{"formula": "Rb₂Co₂NiS₄", "sg": "Fmmm", "case": "(110) facet, 7.3 Å thick film", "xc": "SevenNet-l3i5 (machine-learned potential)", "γ_surf [J m⁻²]": 0.6}
{"formula": "BaInSb", "sg": "Pnma", "case": "(100) facet, 8.2 Å thick film", "xc": "hybrid DFT (HSE06)", "remark": "doubtful: it includes the strain energy of another functional's geometry", "γ_surf [J m⁻²]": 0.7}
{"formula": "InAl₂As₂Sb", "sg": "I4̄m2", "case": "(100) facet, 4.2 Å thick film", "xc": "HSE03", "remark": "doubtful: it includes the strain energy of another functional's geometry", "γ_surf [J m⁻²]": 0.5}
{"formula": "3C-elemental silver", "case": "(311) facet, 9.8 Å thick film", "xc": "hybrid DFT (HSE06)", "remark": "doubtful: it includes the strain energy of another functional's geometry", "γ_surf [J m⁻²]": 0.9, "observed": "Ag (Fm-3m): mean surface energy = 1.14 J/m²"}
{"formula": "In2BP3", "sg": "I-4m2", "case": "(100) surface, 7.5 Å film", "xc": "DFT (LDA)", "remark": "doubtful: it includes the strain energy of another functional's geometry", "γ_surf [J m⁻²]": 0.7}
{"formula": "LaAg₂Zn₂", "sg": "I4/mmm", "case": "(100) facet, 6.4 Å thick film", "xc": "DFT (r2SCAN)", "γ_surf [J m⁻²]": 1.0}
{"formula": "BaIn₃Bi", "sg": "I4mm", "case": "(100) facet, 4.9 Å thick film", "xc": "PET-OMAD-S (machine-learned potential)", "remark": "doubtful: the cells may differ in a second way, such as a distortion that only some of them made, so their differences needn't come from the stated change", "γ_surf [J m⁻²]": 0.4}
{"formula": "Ca₂Pd₆Ga", "sg": "C2/m", "case": "(001) facet, 17.6 Å thick film", "xc": "DFT (PBEsol)", "γ_surf [J m⁻²]": 1.1}
{"formula": "Ga₅PAs₂Sb₂", "sg": "I4̄m2", "case": "(100) facet, 4.1 Å thick film", "xc": "SOGGA", "remark": "doubtful: it includes the strain energy of another functional's geometry", "γ_surf [J m⁻²]": 0.5}
{"formula": "Ti6Bi2N", "sg": "P-3m1", "case": "(0001) surface, 4.8 Å film", "xc": "PET-OMAD-S (machine-learned potential)", "γ_surf [J m⁻²]": 1.4}
{"formula": "BaIrGe", "sg": "P2₁3", "case": "(001) facet, 6.7 Å thick film", "xc": "DFT (r2SCAN)", "γ_surf [J m⁻²]": 0.8}
{"formula": "HfOsAs", "sg": "P-62m", "case": "(10-10) surface, 22.5 Å film", "xc": "DFT (r2SCAN)", "γ_surf [J m⁻²]": 2.0}
{"formula": "MnRh₃Ga₂", "sg": "P3̄m1", "case": "(112̄0) facet, 4.2 Å thick film", "xc": "DFT (r2SCAN)", "remark": "doubtful: it includes the strain energy of another functional's geometry", "γ_surf [J m⁻²]": 1.9}
{"formula": "Mg₅Ga₄Al₄", "sg": "I4/m", "case": "(110) facet, 7.7 Å thick film", "xc": "BEEF-vdW", "remark": "doubtful: it includes the strain energy of another functional's geometry", "γ_surf [J m⁻²]": 0.9}
{"formula": "Mg₄CuGa", "sg": "C2/c", "case": "(001) facet, 4.8 Å thick film", "xc": "hybrid DFT (HSE06)", "remark": "doubtful: it includes the strain energy of another functional's geometry", "γ_surf [J m⁻²]": 0.9}
{"formula": "Co₈Al", "sg": "I4/mmm", "case": "(100) facet, 11.1 Å thick film", "xc": "DFT (r2SCAN)", "γ_surf [J m⁻²]": 2.8}
{"formula": "W₆Ag", "sg": "R3̄", "case": "(101̄0) facet, 3.4 Å thick film", "xc": "hybrid DFT (HSE06)", "remark": "doubtful: it includes the strain energy of another functional's geometry", "γ_surf [J m⁻²]": 2.8}
{"formula": "AuCu₃", "sg": "Pmmm", "case": "(110) facet, 4.3 Å thick film", "xc": "PET-OMat-S (machine-learned potential)", "γ_surf [J m⁻²]": 1.1}
{"formula": "tin(II) sulfide", "sg": "P4/nmm", "case": "(001) facet, 17.2 Å thick film", "xc": "MACE-MPA-0 (machine-learned potential)", "γ_surf [J m⁻²]": -0.1}
{"formula": "AcZn₂VN₄", "sg": "I4̄2m", "case": "(100) facet, 8.0 Å thick film", "xc": "SevenNet-0 (machine-learned potential)", "γ_surf [J m⁻²]": 1.0}
{"formula": "FeCo₄Ni₃", "sg": "R3m", "case": "(112̄0) facet, 6.1 Å thick film", "xc": "GAM", "remark": "doubtful: it includes the strain energy of another functional's geometry", "γ_surf [J m⁻²]": 2.5}
{"formula": "NbW₄", "sg": "C2/m", "case": "(110) facet, 12.7 Å thick film", "xc": "r²SCAN+SOC", "γ_surf [J m⁻²]": 3.7}
{"formula": "IrRhCoCu", "sg": "P3m1", "case": "(112̄0) facet, 7.9 Å thick film", "xc": "DFT (PBEsol)", "γ_surf [J m⁻²]": 2.7}
{"formula": "NaGeP", "sg": "P6₃mc", "case": "(101̄0) facet, 12.5 Å thick film", "xc": "DFT (LDA)", "remark": "doubtful: it includes the strain energy of another functional's geometry", "γ_surf [J m⁻²]": 1.0}